First-principles data

crystal	functional	remark	common logarithm of the doping limit per cubic centimetre
SnSe, doped with 10^19.35 cm⁻³ Na, grown at 460 °C with anion share 1	HSE (33% exact exchange) defect energies in mass action	in holes, at the solubility limit	19.48
beryllium-doped GaAs with a dopant concentration of 10^19.3 cm⁻³, grown at 500 °C and anion share 1	VASP (PBEsol with hybrid band edges)	in holes, at the solubility limit	18.97
germanium containing 10^19 gallium atoms per cm³ and grown at 900 °C	VASP (PBEsol)	in holes, at the solubility limit	20.96
niobium-doped WS2 with a dopant concentration of 10^19.2 cm⁻³, grown at 1100 °C and anion share 0.8	VASP (PBEsol with hybrid band edges)	in holes, at the solubility limit	20.50